Crystal & Symmetry & Case & Functional & Remark & Result \\
\hline
intermetallic HfAuIn & P-6m2, No. 187 & Ge-on-In substitution (Ge_In), 1/12 substitution & HISS & doubtful & density of states N(E) averaged over approximately E_F ± 0.4 eV 0.317 states/eV per atom \\
Co2Pt2Cu5 & Imm2 & - & GGA-PBEsol & - & density of states N(E) averaged over approximately E_F ± 0.4 eV 0.828 states/eV per atom; degree of spin polarisation around E_F -59.85 %; largest atomic spin magnetic moment 1.741 μ_B; energy of mixing ΔE_mix (reference states: Co4Cu5 and Pt4Cu5, both in space group I4/mmm) -28.41 meV/atom \\
intermetallic WFePd6 & P4/mmm, No. 123 & Cu-on-Fe substitution (Cu_Fe), 1/4 substitution & HSE & doubtful: the cells may be in different spin or electronic states, so their differences needn't come from the stated change & density of states N(E) averaged over approximately E_F ± 0.4 eV 0.280 states/eV per atom; degree of spin polarisation around E_F 9.17 % \\
Pt3NiCuAl3 & R3 & - & HSE & - & density of states N(E) averaged over approximately E_F ± 0.4 eV 0.342 states/eV per atom \\